Computed values

| crystal | system | functional | remark | result |
|---|---|---|---|---|
| SiN(C(CH3)(NCH(CH3)2))(CH(CH3)2) adsorbed on Ni-terminated δ-Ni2Si(100) (axes b < a < c) | - | r2SCAN+rVV10//rev-vdW-DF2 | the same calculation in rev-vdW-DF2 missed its lab check; the surface itself rearranges | formation energy (against CH4(g), NH3(g), SiH4(g) and H2(g)) 4.87 eV |
| the reaction C6H6* → cyclo[CCHCHCHCHCH]* + H* on Ru/Si-terminated CsCl-type RuSi(110) | - | r2SCAN+rVV10//rev-vdW-DF2 | the same calculation in rev-vdW-DF2 missed its lab check; the barrier may be too low, as DFT didn't follow the whole path | activation barrier from the adsorbed reactant 1.18 eV; energy of the transition state relative to the gas-phase reactant 0.35 eV |
| amorphous InGaZnO$_4$ (a-InGaZnO$_4$) | In atom (bonded to 5 O at 2.10 to 2.20 Å), undefected host, quenched structure no. 2 | HSE06 on r2SCAN geometries | such values missed their lab check, which had only other elements; a learned potential made the glass | quadrupole coupling C_Q of ¹¹⁵In 199 MHz |
| bare W(110) | reaction HfCl4 → HfCl3* + Cl* at a full inhibitor layer of C6H6 (bound by C6H6 → C6H5* + ½ H2; 2.7 per nm²), 1.48 nm² cell, gas at 10 Pa | transition-state theory on r2SCAN+rVV10 | not checked against measurements; from a constrained structure, not a true saddle; the product can fall back, so it assumes a further step that takes 1 s; the top may be a constrained point on the way into the layer; with estimated vibrations | log10 of the net rate per site in s⁻¹, ignoring competing reactions (150 °C) -8.1; log10 of the net rate per site in s⁻¹, ignoring competing reactions (250 °C) -9.2; log10 of the net rate per site in s⁻¹, ignoring competing reactions (350 °C) -9.9 |
| sapphire (Al$_2$O$_3$) | substitutional Cr on the Al site, total magnetic moment 2 μB for q = +1 and 3 μB for q = 0 | HISS | such values missed their lab check | relaxation energy (charge +1, from the geometry of charge 0) 1.18 eV; Huang Rhys factor (charge +1, from the geometry of charge 0) 13; effective phonon energy (charge +1, along the +1/0 configuration coordinate) 85 meV; relaxation energy (charge 0, from the geometry of charge +1) 1.24 eV; Huang Rhys factor (charge 0, from the geometry of charge +1) 13; effective phonon energy (charge 0, along the +1/0 configuration coordinate) 86 meV |
| a-Si$_3$N$_4$ surface bearing 4.3 NH$_2$ groups and 4.3 NH groups per nm² | reaction [CH3O3S]* + Mo(CO)6 → [CH3O3S]Mo(CO)5* + CO at a full inhibitor layer of methanesulfonic acid (bound by MeSO3H + NH2* → CH3SO3* + NH3; 3.4 per nm²), less one molecule per cell,, surface cell area 1.16 nm², p = 10 Pa | transition-state theory on rev-vdW-DF2//r2SCAN+rVV10 | not checked against measurements; its edge-sharing tetrahedra may be unusually reactive; one patch of a glass that a learned potential made; the slab has a lower form; with estimated vibrations | log10 of the net rate per site in s⁻¹, ignoring competing reactions (150 °C) -13.3; log10 of the net rate per site in s⁻¹, ignoring competing reactions (250 °C) -10.7; log10 of the net rate per site in s⁻¹, ignoring competing reactions (350 °C) -9.0 |
| an isolated pair of neutral B and Ge atoms | lowest electronic state found, relative to the separate atoms | scalar-relativistic ωB97M-V | not checked against measurements | interaction energy (0.35 Å apart) 928.0 eV; interaction energy (0.4 Å apart) 672.4 eV; interaction energy (0.45 Å apart) 487.8 eV; interaction energy (0.5 Å apart) 355.0 eV; interaction energy (0.6 Å apart) 195.4 eV; interaction energy (0.7 Å apart) 114.5 eV |
| gas-phase reaction Al(OAc)3 → Al(OAc)2 + OAc | - | a collision-limit estimate on PBE0-D3(BJ) | not checked against measurements | log10 of an upper bound on the high-pressure rate constant in s⁻¹ (200 °C) -40.6; log10 of an upper bound on the high-pressure rate constant in s⁻¹ (300 °C) -30.0; log10 of an upper bound on the high-pressure rate constant in s⁻¹ (400 °C) -22.5 |